Simulation summary

Q: What does r²SCAN+rVV10 give for the reaction La-O + H2 → La-H + H-O of one molecule with one La-O bond in La2Si2O7 in the amorphous state (representative La–O bond of 2.43 Å, attacked La 8-coordinated by O, leaving O bonded to 1 Si and 2 La at 108° and 157° to the bond, reactant complex with the molecule alongside) (remark: a learned potential made the glass)?
A: The distance from the attacked La to the leaving O is 2.45 Å, the distance from the attacked La to the molecule's attacking H is 3.38 Å, the distance from the molecule's attacking H to the transferred H is 0.74 Å and the distance from the leaving O to the transferred H is 2.87 Å.